Simulation summary

compound	space group	case	method	remark	result
BiInSe3	Cmc2_1	-	r2SCAN + spin-orbit coupling	The undoped crystal's own electrons and holes change the coefficient by 10 μV/K or more up to 10¹⁸ per cm³ at 900 K, and the second set's often at heavier doping and lower temperature too. Those values hang on the gap, and on giving electrons and holes the same relaxation time. r2SCAN usually makes a gap too narrow. HSE06 gives these bands a gap of 1.15 eV	ni at 600 K 3.7e+15 cm⁻³; ni at 900 K 2.4e+17 cm⁻³
WAl5	P6_322	-	r2SCAN	-	per-axis rms displacement of W atoms from equilibrium at 298 K 0.052 Å; per-axis rms displacement of Al atoms from equilibrium at 298 K 0.073 Å
LuCuO2	R-3m	-	r2SCAN	-	frequency ω of the strongest infrared-active mode 318 cm-1; integrated molar absorption coefficient of the strongest IR band 1254 km/mol; summed IR intensity ΣI_IR 2059 km/mol; ωLO,max 722 cm-1
Ba2Bi2O2S3	C2/m	-	HSE06	-	ε∞ 6.71; optical index n 2.59; linear birefringence 0.794; normal-incidence reflectivity from ε∞ 0.196; electronic polarizability 34.4 Å³ per formula unit
CaGeF6	R-3	-	r2SCAN	-	mean on-site interatomic force constant (IFC) for Ca 147 N/m; mean on-site interatomic force constant (IFC) for Ge 615 N/m; mean on-site interatomic force constant (IFC) for F 156 N/m
double perovskite Ba2MnWO6	Fm-3m	at 600 K	r2SCAN+U	-	wavenumber below which modes carry 50% of the heat in a polycrystal with 100 nm grains 77 cm-1; wavenumber below which modes carry 90% of the heat in a polycrystal with 100 nm grains 356 cm-1
La2Mo2O9	P1	-	r2SCAN	signs depend on the cell's orientation	piezoelectric strain constant d21 4.8 pC/N; piezoelectric strain constant d22 -5.1 pC/N; piezoelectric strain constant d23 -0.5 pC/N; piezoelectric strain constant d24 14.1 pC/N; piezoelectric strain constant d25 -5.4 pC/N; piezoelectric strain constant d26 -10.8 pC/N
MnAlBr5	C2/c	-	r2SCAN+U+rVV10	-	total magnetic moment per atom 0.0 Bohr magnetons per atom
Ag2ZnGeS4	Pmn21	-	r2SCAN	without LO-TO splitting	top zone-centre optical mode 392 cm-1
CdGaON	Pca2_1	-	r2SCAN	-	root mean square displacement (RMSD) of Cd along the crystallographic a axis at 298 K 0.093 Å; square root of the b-axis mean-square displacement of Cd at 298 K 0.079 Å; rms vibrational amplitude of cadmium in the c direction at 298 K 0.100 Å; root mean square displacement (RMSD) of Ga along the crystallographic a axis at 298 K 0.066 Å; square root of the b-axis mean-square displacement of Ga at 298 K 0.069 Å; rms vibrational amplitude of gallium in the c direction at 298 K 0.067 Å
ThGeO4	I4_1/amd	-	r2SCAN	-	per-axis rms displacement of Th atoms from equilibrium at 0 K 0.026 Å; per-axis rms displacement of Ge atoms from equilibrium at 0 K 0.034 Å; per-axis rms displacement of O atoms from equilibrium at 0 K 0.059 Å
Mg2PdO4	Imma	conduction-band electrons	r2SCAN + spin-orbit coupling	The undoped crystal's own electrons and holes change the coefficient by 10 μV/K or more up to 10¹⁸ per cm³ at 900 K, and the second set's often at heavier doping and lower temperature too. Those values hang on the gap, and on giving electrons and holes the same relaxation time. r2SCAN usually makes a gap too narrow. HSE06 gives these bands a gap of 2.47 eV	Seebeck coefficient at 600 K and a carrier concentration of 1e+18 cm⁻³ -684 μV K⁻¹; Seebeck coefficient at 600 K and a carrier concentration of 1e+19 cm⁻³ -486 μV K⁻¹; Seebeck coefficient at 600 K and a carrier concentration of 1e+20 cm⁻³ -293 μV K⁻¹; Seebeck coefficient at 600 K and a carrier concentration of 1e+21 cm⁻³ -127 μV K⁻¹